Computed values

Ba1 N3 Ti2 (space group Immm), in the unit cell of CaTi2N3 by HSE06 -> calculated VBM–CBM gap 0.00 eV
C1 N4 Sn2 (space group Aea2) by RS-DDH -> calculated direct band gap 3.786 eV
C4 Cr1 Nb3 (space group Pm-3m), under biaxial strain of -2% in the (001) plane by PET-OMat-S (machine-learned potential) (remark: without LO-TO splitting) -> highest phonon wavenumber at q = 0 (without LO–TO splitting) 628 cm-1
quartz (silicon dioxide) (space group P3_221), +4.5% shear deformation between [1-100] and [0001] by LDA -> energy difference ΔE with respect to the unstrained lattice 4.269 meV atom⁻¹, tangential stress 2.494 GPa
Ba2 O1 P2 Sr2 (space group I4/mmm) by r²SCAN -> electron band mass 0.27 m_0
Be2 Mg1 Se4 Zn1 (space group P-42m) by PET-OMat-S (machine-learned potential) -> elastic stiffness constant C44 37.16 GPa, νH 0.280, longitudinal wave velocity of the polycrystalline aggregate 4.917 km/s, transverse sound velocity vt of the polycrystalline aggregate 2.716 km/s, Debye temperature from elastic wave velocities 326.1 K
Al4AsS3 (space group I4/mmm), +2.4% uniaxial strain along [001] by r²SCAN -> minimum optical phonon frequency ω_min at the Γ point (imaginary modes negative) -102.1 cm-1
Pb5Se4Te (space group R3m) by r²SCAN -> hole effective mass (harmonic mean over directions) 1.600 m_0
Ni3 Ti4 (space group P6/mmm) by PBEsol -> minimum optical phonon frequency ω_min at the Γ point (imaginary modes negative) 156.2 cm-1, ρab (phonon-limited, 300 K) 42.12 μΩ·cm, c-axis ρe-ph at room temperature 28.97 μΩ·cm, EPC constant λ 0.457, conduction-electron mean free path at room temperature 3.042 nm
B1 Ga2 Lu1 Ru2 (space group P4/mmm) by PBEsol -> elastic stiffness constant C33 293.7 GPa, elastic stiffness constant C44 54.30 GPa, intraband plasma frequency ωp (isotropic average) 3.456 eV, in-plane Drude plasma frequency 3.423 eV, free-carrier plasma energy in the c direction 3.521 eV, bulk resistivity × MFP, directional mean 21.74 10⁻¹⁶ Ω m²
Mo4 Ta1 (space group I4/m) by CHGNet 0.3.0 (machine-learned potential) (remark: without LO-TO splitting) -> highest phonon wavenumber at q = 0 (without LO–TO splitting) 167 cm-1
Ag2 Ca1 S2 Se2 Si1 (space group C2) by r²SCAN -> E_form -0.88 eV per atom